HSE06@PBE gives a film, in (110) orientation, of Y$_{2}$Si$_{2}$O$_{7}$ (ca. 11 Å thick) a computed band gap of 5.85 eV.